{"formula": "Cs₂F₄O₂Te", "sg": "C2/m", "case": "neutral F vacancy (V_F), calculated in a cell of 36 atoms", "xc": "r2SCAN+rVV10", "net spin magnetic moment per cell [μB]": 1, "largest on-site spin moment [μB]": 0.306}
{"formula": "O₈Sr₂Zr₃(110) slab", "sg": "C2/m", "case": "5.6 Å thick film", "xc": "r2SCAN+D3(BJ)", "surface formation energy [J/m2]": 1.2}
{"formula": "ZrIr2Co", "sg": "C2/m", "xc": "DFT (r2SCAN)", "remark": "doubtful: a missing or small moment may come from starting with too little spin, or none", "incompressibility [GPa]": 259}
{"formula": "Sr2Ca2MgZn3", "sg": "Fmmm", "xc": "MACE-MPA-0 (machine-learned potential)", "polycrystalline transverse sound velocity [km s⁻¹]": 2.152, "Debye characteristic temperature from elastic data [K]": 230.7}
{"formula": "Cd₂MgSe₃(010) slab", "sg": "Imm2", "case": "19.2 Å thick film", "xc": "HSEsol", "electron affinity χ [eV]": 4.3}
{"formula": "MoPt2Cu", "sg": "P4/mmm", "case": "(110) surface, 5.8 Å film", "xc": "hybrid DFT (HSE06)", "computed electronic band gap [eV]": 0.0}
{"formula": "SeTe₃W₂", "sg": "Cm", "case": "two-dimensional crystal, N = 3 layers", "xc": "hybrid DFT (HSE06)", "remark": "doubtful", "electron affinity χ [eV]": 3.4}
{"formula": "Hf₂N₄TiZr", "sg": "P3m1", "case": "S on the N site (S_N) (next to 6 Hf), 1 of 16 replaced", "xc": "TM", "remark": "doubtful: it includes the strain energy of another functional's geometry", "ΔE_sub [eV]": 2.7}